DFT results

DFT (r2SCAN) run on hexagonal V64RhAl31C32 (P-6m2) finished: formation energy = -0.59 eV per atom
r2SCAN+rVV10 run on triclinic AgIn24As7Se48 (P1) finished: formation energy = -0.49 eV per atom